Computed values

According to HSE06 hybrid DFT, polar orthorhombic (Pca2_1) HfO2, La on 3.12% of cation sites, Y on 3.12% of cation sites, compensating O vacancies on 1.56% of O sites (stress-free, one Hf30LaYO63 SQS, monodomain, 1 = long axis, 3 = polarization direction with fluorite as the nonpolar reference) (remark: not checked against measurements) has a C11 of 359 GPa, a C22 of 390 GPa, a C33 of 390 GPa, a C23 of 124 GPa, a C13 of 103 GPa and a C12 of 136 GPa.